First-principles data

Sn3Ge5 (space group P3m1), neutral Sn vacancy (next to 3 Ge and 1 Sn), 32-atom cell, Sn-rich; BLYP (remark: doubtful: it includes the strain energy of another functional's geometry); energy of formation -0.6 eV
LaO7ScSi2 (space group #5), neutral vacancy on the Si sublattice, 33-atom cell, from the pure elements; MACE-MPA-0+D3(BJ) (machine-learned potential); energy of formation 12.2 eV
Ni3SiW2 (space group #194), neutral antisite Si on the Ni sublattice, 36-atom cell, from the pure elements; DFT-PBE; energy of formation -1.0 eV
beta-AuTi3, neutral vacancy on the Au sublattice, 32-atom cell, Au-rich; DFT-r2SCAN; energy of formation 4.5 eV
AlBrCuN (space group #24), neutral vacancy on the Cu sublattice, under +1.6% of biaxial strain in the (001) plane (on the ordered crystal's own axes), 32-atom cell, from the pure elements; DFT-PBEsol; energy of formation 1.2 eV
ordered Ge1.5Si1.5N4 (space group #146), neutral vacancy on the Ge sublattice, 28-atom cell, from the pure elements; DFT-PBEsol; energy of formation 8.5 eV
B4TaZr (space group #191), neutral O interstitial, 24-atom cell, from the pure elements; DFT-r2SCAN (remark: doubtful: it includes the strain energy of another functional's geometry); energy of formation 2.0 eV
AlAs (space group #205), neutral vacancy on the As sublattice, 32-atom cell, Al-rich; DFT-PBEsol; energy of formation 2.2 eV